First-principles data

r2SCAN predicts that CdAl₄As₄S in #160 has a unit-cell edge length a of 4.029 angstrom and a lattice constant c of 49.65 angstrom. r2SCAN gives HfZrTi₂As₂ in #107 a unit-cell edge length a of 3.763 angstrom and a lattice constant c of 14.81 angstrom. r2SCAN gives Hf2VN3 in P-3m1 (remark: doubtful) a unit-cell edge length a of 3.156 angstrom and a lattice constant c of 7.441 angstrom. r2SCAN gives a germanium atom occupying a molybdenum lattice site in beta-moly disilicide (1-in-9 replacement) a unit-cell edge length a of 4.633 angstrom, a lattice constant c of 6.565 angstrom and a relative change in volume per atom of 2.065 %. r2SCAN gives TaNb5Mo6 in C2/m a unit-cell edge length a of 7.885 angstrom, a b of 13.64 angstrom and a lattice constant c of 4.557 angstrom. PBEsol predicts that TaCo₆Al in #123 has a unit-cell edge length a of 3.599 angstrom, a lattice constant c of 6.955 angstrom, a crystallographic density D_x of 10.35 g/cm³, a mean distance to the closest neighbouring atom of 2.479 angstrom and an average distance between Al and its 12 nearest neighbours of 2.487 angstrom. PBEsol predicts that a copper atom occupying a nickel lattice site in MnFe₂Ni in #99 (1-in-9 replacement) (remark: doubtful) has a unit-cell edge length a of 2.432 angstrom, a lattice constant c of 7.056 angstrom, a mean dopant–neighbour distance over the 12 closest atoms of 2.496 angstrom and a relative change in volume per atom of 0.426 %. r2SCAN gives a silicon atom occupying a copper lattice site in Cu₂GeS₃ (copper germanium sulphide) in #44 (x_Si = 25%) a unit-cell edge length a of 3.659 angstrom, a b of 11.62 angstrom, a lattice constant c of 5.628 angstrom, a mean dopant–neighbour distance over the 4 closest atoms of 2.151 angstrom and a relative change in volume per atom of 7.324 %. HSE06 predicts that Mg3ZnO4 in Cm has a unit-cell edge length a of 11.68 angstrom, a b of 3.275 angstrom, a lattice constant c of 5.658 angstrom, a crystallographic density D_x of 3.548 g/cm³, a mean distance to the closest neighbouring atom of 1.969 angstrom and a lattice angle β of the conventional cell of 119.0 °. r2SCAN predicts that Li substituting for Cd (site 2 of 2) in CdZnSeTe in Pm (1 in 8) has a unit-cell edge length a of 7.054 angstrom, a b of 4.230 angstrom, a lattice constant c of 7.560 angstrom, a mean dopant–neighbour distance over the 4 closest atoms of 2.626 angstrom and a relative change in volume per atom of -1.399 %. r2SCAN gives a gold atom occupying a mercury lattice site (site 4 of 4) in Hg₇STe₆ in #119 (1-in-14 replacement) a unit-cell edge length a of 4.549 angstrom, a lattice constant c of 45.46 angstrom, a mean dopant–neighbour distance over the 4 closest atoms of 2.717 angstrom and a relative change in volume per atom of -1.329 %. r²SCAN+D3(BJ) predicts that Zn substituting for Hg in HgO in C2/c (1 in 18) has a unit-cell edge length a of 6.325 angstrom, a b of 3.485 angstrom, a lattice constant c of 6.552 angstrom, a mean dopant–neighbour distance over the 2 closest atoms of 1.881 angstrom and a relative change in volume per atom of -2.487 %. HSE06+D3 gives skippenite (Bi2Se2Te) in R-3m a unit-cell edge length a of 4.215 angstrom and a lattice constant c of 30.09 angstrom. Experiment gives Bi2Se2Te (R-3m) a = 4.183, c = 29.137 Å (tetradymite-type). r2SCAN predicts that a magnesium atom occupying a tin lattice site in Cu₂SnTe₃ in #8 (1-in-5 replacement) has a unit-cell edge length a of 7.476 angstrom, a b of 12.98 angstrom, a lattice constant c of 4.297 angstrom, a mean dopant–neighbour distance over the 4 closest atoms of 2.777 angstrom and a relative change in volume per atom of -1.013 %. r2SCAN gives a cesium atom occupying a francium lattice site in FrScSe₂ in #194 (1-in-8 replacement) a unit-cell edge length a of 4.062 angstrom, a lattice constant c of 16.79 angstrom, a mean dopant–neighbour distance over the 6 closest atoms of 3.592 angstrom and a relative change in volume per atom of -0.345 %. r2SCAN gives a zinc atom occupying a magnesium lattice site (4-fold site) in Mg₂ScCu in #99 (x_Zn = 25%) a unit-cell edge length a of 3.117 angstrom, a lattice constant c of 7.570 angstrom, a mean dopant–neighbour distance over the 4 closest atoms of 2.617 angstrom and a relative change in volume per atom of -5.965 %. r2SCAN predicts that a tellurium atom occupying an antimony lattice site (site 1 of 2) in In₃GaSb₄ in #5 (1-in-12 replacement) has a unit-cell edge length a of 18.19 angstrom, a b of 3.246 angstrom, a lattice constant c of 8.123 angstrom, a mean dopant–neighbour distance over the 6 closest atoms of 3.171 angstrom and a relative change in volume per atom of 1.138 %. r2SCAN gives a gallium atom occupying a germanium lattice site in GeSi₁₁ in #21 (1-in-4 replacement) a unit-cell edge length a of 5.468 angstrom, a b of 16.38 angstrom, a lattice constant c of 5.454 angstrom, a mean dopant–neighbour distance over the 4 closest atoms of 2.386 angstrom and a relative change in volume per atom of 0.038 %. r2SCAN predicts that an antimony atom occupying a mercury lattice site in HgZnSSe in #17 (1-in-8 replacement) has a unit-cell edge length a of 5.709 angstrom, a b of 5.963 angstrom, a lattice constant c of 5.730 angstrom, a mean dopant–neighbour distance over the 4 closest atoms of 2.746 angstrom and a relative change in volume per atom of 0.685 %. r2SCAN predicts that δ-tungsten mononitride has a unit-cell edge length a of 2.854 angstrom and a lattice constant c of 2.888 angstrom. Measurements on it find a = 2.893, c = 2.826 Å (hexagonal, WC type (Bh), possibly oxygen-containing). r2SCAN gives a silver atom occupying a manganese lattice site (next to 4 Al and 4 Mn) in Mn₂CoAl in #216 (x_Ag = 6.25%) a unit-cell edge length a of 5.936 angstrom, a mean dopant–neighbour distance over the 8 closest atoms of 2.604 angstrom and a relative change in volume per atom of 1.485 %. r2SCAN gives a germanium atom occupying an indium lattice site in Ni₃In in #221 (x_Ge = 25%) a unit-cell edge length a of 3.663 angstrom, a mean dopant–neighbour distance over the 12 closest atoms of 2.529 angstrom and a relative change in volume per atom of -3.259 %. r2SCAN predicts that N substituting for O (next to 2 Mg and 2 V) in MgV2O4 in Imma (1 in 16) has a unit-cell edge length a of 5.842 angstrom, a b of 5.938 angstrom, a lattice constant c of 8.453 angstrom, a mean dopant–neighbour distance over the 4 closest atoms of 2.017 angstrom and a relative change in volume per atom of -0.181 %. r2SCAN gives a manganese atom occupying a molybdenum lattice site (site 6 of 7) in Nb₃Mo₁₃ in #38 (1-in-26 replacement) a unit-cell edge length a of 8.948 angstrom, a b of 6.347 angstrom, a lattice constant c of 8.950 angstrom, a mean dopant–neighbour distance over the 8 closest atoms of 2.714 angstrom and a relative change in volume per atom of -0.866 %.